{"formula": "GeBiSbTe4", "sg": "R3m", "case": "sheet, 1 layer", "xc": "DFT-HSE06", "calculated smallest direct gap [eV]": 0.844, "measured": "bulk GeBiSbTe4 (trigonal, R-3m): band gap 0.2 eV"}
{"formula": "CsAl3", "sg": "F222", "case": "Pb-for-Al substitution (Pb_Al) (4-fold site), 1 in 18", "xc": "PET-OMat-S (machine-learned potential)", "substitution energy [eV]": -0.12}
{"formula": "ordered BiBr1.5I1.5", "sg": "Cm", "case": "two-dimensional crystal, 2 layers", "xc": "DFT (LDA)", "hole mass (harmonic mean over directions) [m_e]": 1.592}
{"formula": "rhombohedral Sb2Se3", "case": "two-dimensional crystal, 1 layer", "xc": "r2SCAN+D4", "electron affinity [eV]": 4.79, "measured": "Sb2Se3 (Pnma): electron affinity 4.15 eV"}
{"formula": "Ag2NiSn (100) surface", "sg": "P4/nmm", "case": "6.2 Å film", "xc": "DFT-PBEsol", "mean distance to the nearest neighbour [Å]": 2.638, "distance between the film's outermost nuclei [Å]": 4.365, "shortest distance between two atoms [Å]": 2.509}
{"formula": "ordered Ge0.875Si0.125", "sg": "P3m1", "case": "neutral F interstitial defect (F_i), 32-atom cell, Si-rich", "xc": "RPBE", "formation energy [eV]": -1.75}
{"formula": "LiNbO2 (11-20) surface", "sg": "P63/mmc", "case": "5.7 Å film", "xc": "DFT-r2SCAN", "surface energy [J/m²]": 2.36}
{"formula": "VO2(R)", "case": "(100) slab, 11.3 Å film", "xc": "DFT-PBE", "work function [eV]": 5.63, "measured": "VO2 (P21/c): work function 4.81 eV"}
{"formula": "alpha-Al2O3 (10-11) surface", "case": "6.0 Å film", "xc": "HSE06@PBE", "calculated band gap [eV]": 6.61, "measured": "bulk Al2O3 (α (sapphire), R-3c): band gap 8.8 eV"}
{"formula": "1T-SnSe2", "sg": "P-3m1", "case": "two-dimensional crystal, 5 layers", "xc": "DFT (LDA)", "calculated smallest direct gap [eV]": 0.706, "measured": "bulk SnSe2 (CdI2 type, P-3m1): smallest direct gap 1.97 eV (single crystal, 77 K, allowed direct transitions, optical absorption edge)"}
{"formula": "tetragonal MoO2 (100) surface", "case": "9.3 Å film", "xc": "DFT-PBE", "net magnetic moment [μB per atom]": 0.29}
{"formula": "FeCoPtPdNi8", "sg": "Pm", "xc": "DFT-PBE", "volume [Å³ per atom]": 11.8}
{"formula": "W2Ag", "sg": "Fmmm", "case": "(010) surface, 11.1 Å film", "xc": "DFT-PBE", "surface energy [J/m²]": 2.02}
{"formula": "CuInO2 (11-20) surface", "sg": "R3m", "case": "3.4 Å film", "xc": "PW91", "ionization potential [eV]": 5.03}
{"formula": "Fe8CoNi7", "sg": "P2/m", "xc": "MACE-MPA-0 (machine-learned potential)", "shear modulus (Hill average) [GPa]": 78.95, "Young's modulus (Hill average) [GPa]": 205.4}
{"formula": "PbSiGe2", "sg": "R3m", "xc": "DFT-PBEsol", "volume [Å³ per atom]": 26.0}